FrCa(CO3)F in P-62m by r²SCAN -> ΔE<sub>f</sub> -2.58 eV/atom
Heusler AlMnRh<sub>2</sub> by r²SCAN -> lightness (L*) 76, a* value 0.00, CIELAB b* 1, C* 1
NiPd<sub>4</sub>Se<sub>8</sub> in R-3m, #166 by r²SCAN -> N(E<sub>F</sub>) 0.22 per eV per atom
Sr2Pt4GaAs3 in P-4m2 by r²SCAN -> distance between the nearest platinum and arsenic atoms 2.52 Å, distance between the nearest platinum and gallium atoms 2.54 Å, distance between the nearest strontium and platinum atoms 3.35 Å
Si<sub>3</sub>SrY in Cmcm, #63 by r²SCAN -> Sr 4d PDOS at E<sub>F</sub> (states/eV/Sr atom) 0.50, Y 4d PDOS at E<sub>F</sub> (states/eV/Y atom) 0.77, Si 3p PDOS at E<sub>F</sub> (states/eV/Si atom) 0.25
MgTi4AlN2 in P-6m2 by r²SCAN -> 450 nm reflectance 48 %, 550 nm reflectance 48 %, 633 nm reflectance 48 %, 650 nm reflectance 47 %
Br<sub>12</sub>CSc<sub>7</sub> in R3, #146 by r²SCAN+rVV10 -> mean Bader atomic volume of scandium 11.3 Å3, mean Bader atomic volume of carbon 19.8 Å3, mean Bader atomic volume of bromine 32.6 Å3
AuCu<sub>2</sub>Pd in Fm-3m, #225 by r²SCAN -> lightness (L*) 83, a* value 0.00, CIELAB b* 7, C* 7